First-principles data

Within hybrid DFT (HSE06), a Zr atom (bonded to 6 O at 1.97 to 2.48 Å; 2.2 Å from the defect's centre; 1.5 Å into the orthorhombic Hf0.5Zr0.5O2 from the interface) at an O vacancy with added 2 H (charge +4; 0.7 Å into the amorphous SiO2 from the interface) in a stack of orthorhombic Hf0.5Zr0.5O2(100) on amorphous SiO2 (remark: one small model of the interface; the alloy is an ordered stand-in; the passivant doesn't stay bonded at the defect) is found to have a ground-state Zr partial charge from intrinsic atomic orbitals of 1.66 e.